Calculated properties

Calculations on La3MgY2 [P4/mmm, #123] with PBEsol yield a lattice parameter a of 3.648 Å, a c-axis length of 14.39 Å, a D_calc of 5.367 g/cm³ and an avg. NN distance rNN of 3.484 Å. Calculations on O3Sn2Zn [C2/m, #12] with PBEsol yield a formation energy from the elements of -1.09 eV/atom.